Computed values

We ran r2SCAN on Ba5Mg4Zn [P4/mmm] and found that its number of electrons in occupied 5p states per Ba atom is 6.0, its DOS-weighted average of E − EF over occupied Ba 5p states is -14.21 eV, its number of electrons in occupied 3d states per Zn atom is 10 and its DOS-weighted average of E − EF over occupied Zn 3d states is -7.14 eV.